First-principles data

formula & space group & functional & net spin moment [Bohr magnetons per atom] \\
\hline
PaCo$_3$B$_2$ & P6/mmm & DFT (r2SCAN) & 0.1 \\